According to DFT-r2SCAN, BiIn₂LaTe₄ [P2/m] (+2.4% biaxial strain in the (001) plane) has a calculated bandgap energy of 0.00 eV. According to DFT-r2SCAN, Ta₂Si [P6₃/mmc] has a c-axis resistivity scaling figure of merit (ρ0λ) of 10.59 10⁻¹⁶ Ω m². At the rSCAN level, ordered AgInTe₀.₅Se₁.₅ [C2] shows a me* of 0.06 m0. At the DFT-HSE06 level, Ta3Ni2 [I4/mmm] shows a DOS within ~0.2 eV of EF of 0.516 states/eV per atom, a Hill shear modulus of 88.44 GPa, a Hill-averaged Young's modulus of 233.6 GPa, an elastic modulus C11 of 308.5 GPa, an elastic modulus C12 of 191.3 GPa and an elastic modulus C13 of 168.6 GPa.